Calculated properties

reaction ScCp3* → Sc(cyclo[CCHCHCHCH])Cp2* + H* on Al/Sc-terminated Al3Sc(111) precovered with 2.5 CH3CH(CH2)CH3 per nm², A = 2.03 nm² | harmonic transition-state theory on optB88-vdW//rev-vdW-DF2 (remark: the same calculation in rev-vdW-DF2 missed its lab check on clean surfaces' barriers; any barrier to entering the layer is left out; may be too fast, as any rise to the separated fragments isn't counted) | log10 of the reaction probability per collision from the gas (300 °C, if the layer doesn't block it) 0.0
niobium disilicide (P6222), freestanding 0.97-nm-diameter nanowire oriented along the [10-10] direction, 42 atoms/cell, cell formula Nb14Si28, 300 K, I ∥ wire axis | r2SCAN (remark: not checked against measurements) | ballistic conductance 2.58 G₀ | ballistic conductance per cross-sectional area 0.270 ×10¹⁵ S/m² | ratio to the bulk's ballistic conductance per area 0.785 | ratio to the bulk's conductivity (at the same constant relaxation time) 0.575